DFT results

| compound | space group | functional | E_f [eV/atom] |
|---|---|---|---|
| baddeleyite-type tantalum oxide nitride | - | r2SCANh | -2.20 |
| BiInO3 | Pna21 | r2SCANh | -1.51 |